Simulation summary

Compound	Space group	Functional	Theoretical smallest direct band-gap energy Eg,dir [eV]	Theoretical electronic band gap Eg with SOC included [eV]
orthorhombic Hg1 Mg1 Se2	Pmn21	hybrid DFT (HSE06)	1.35	1.29
monoclinic Ga1 In1 Se2	Pm	hybrid DFT (HSE06)	1.36	1.33